{"formula": "BaB4S7 (110) surface", "sg": "Pmn2_1", "xc": "r²SCAN", "E_surf [J m⁻²]": 0.43}
{"formula": "Sr3Mg4Ge4 (121) surface", "sg": "Immm", "xc": "r²SCAN", "E_surf [J m⁻²]": 0.76}
{"formula": "Ni2GaO4 (310) surface", "sg": "Fd-3m", "xc": "r²SCAN", "E_surf [J m⁻²]": 1.48}
{"formula": "ZnSiSb2", "sg": "I-42d", "case": "(101) surface", "xc": "r²SCAN", "E_surf [J m⁻²]": 0.58}
{"formula": "Sc5Hf3N8 (01-12) surface", "sg": "R-3m", "xc": "GGA-PBEsol", "E_surf [J m⁻²]": 1.56}
{"formula": "α-PbO2", "sg": "Pbcn", "case": "(010) surface", "xc": "r2SCAN+rVV10", "E_surf [J m⁻²]": 1.26}
{"formula": "PrNiSi2 (150) surface", "sg": "Cmcm", "case": "nonmagnetic calculation", "xc": "r²SCAN", "E_surf [J m⁻²]": 1.46}
{"formula": "ordered Mg0.8Cd0.2Se (01-11) surface", "sg": "P3m1", "xc": "r2SCAN+rVV10", "remark": "perhaps lowered by a distortion", "E_surf [J m⁻²]": 0.66}
{"formula": "InTe2Se (001) surface", "sg": "P2_1/m", "xc": "r2SCAN+rVV10", "E_surf [J m⁻²]": 0.21}
{"formula": "1T-MoS2 (20-21) surface", "sg": "P-3m1", "xc": "rev-vdW-DF2", "remark": "perhaps lowered by a distortion", "E_surf [J m⁻²]": 0.44}
{"formula": "LaVGe3 (30-31) surface", "sg": "P6_3/mmc", "xc": "GGA-PBEsol", "E_surf [J m⁻²]": 1.35}
{"formula": "V20PtSi4C7 (131) surface", "sg": "Cmm2", "xc": "r²SCAN", "E_surf [J m⁻²]": 2.69}